{"formula": "vacant O site near the interface of SiO₂ on 4H-SiC (0001) and (000-1)", "case": "0.7 Å into the amorphous SiO2 from interface 2, the C face, (000-1), of 4H-SiC against SiO2, at a site bonded to 1 C + 1 Si", "xc": "DFT-HSE06", "remark": "one site in one model; one charge is only metastable; the defect moves or rebonds away from this site; this method missed its lab check; includes rebonding", "vertical transition level for charge -2 to -1 above the VBM of 4H-SiC [eV]": 2.07, "lattice relaxation energy following the vertical -2 → -1 transition [eV]": 1.19, "1D configuration coordinate offset ΔQ, charge states -1/-2 [amu^½ Å]": 3.5}